- CrP4 (No. 12): r2SCAN net magnetic moment 0.00 μB per atom
- Fr2PdP (No. 38): r²SCAN+rVV10 net magnetic moment 0.00 μB per atom
- PaHSeI (No. 160): r²SCAN+rVV10 net magnetic moment 0.25 μB per atom
- Rb3NpSb3Se8 (No. 166): r²SCAN+rVV10 net magnetic moment 0.00 μB per atom
- La4CoZn (No. 2): r2SCAN net magnetic moment 0.08 μB per atom
- CaZrV2O7 (C2): r²SCAN+U net magnetic moment 0.18 μB per atom
- PaSnN (No. 129): r2SCAN net magnetic moment 0.25 μB per atom
- Mn3Ru3ZnP4 (P-6m2): r2SCAN net magnetic moment 0.00 μB per atom
- La12Ga5Al (No. 71): r2SCAN net magnetic moment 0.07 μB per atom
- V11W2 (R-3m): r2SCAN net magnetic moment 0.03 μB per atom
- Pu2Rh3Ga (No. 166): r2SCAN net magnetic moment 1.69 μB per atom
- K3Ce2ZrS6 (No. 12): r²SCAN+rVV10 net magnetic moment 0.00 μB per atom